HSE06 run on intermetallic Hf3Rh2PdAl3(10-10) surface (P-62m, No. 189), d_slab = 18.5 Å finished: calculated band gap = 0.00 eV
PBEsol+DMFT run on intermetallic Hf3TiV6Mo4 (Cm, No. 8) finished: largest lasting moment of a d shell in the paramagnet = 0.741 μB, largest instantaneous moment of a d shell = 2.043 μB, mass enhancement of the quasiparticles = 1.374
HSE06 run on SrPbTa2O7 (strontium lead tantalum oxide) (C2, No. 5) finished: energy of mixing from Sr2Ta2O7 and Pb2Ta2O7 in the C2/m structure = -2.509 meV/atom
PBEsol run on MgZr3N4 (magnesium zirconium nitride) (I4/mmm, No. 139), (100) surface plane, d_slab = 9.0 Å finished: density of states within about 0.2 eV of the Fermi level = 0.160 states/eV per atom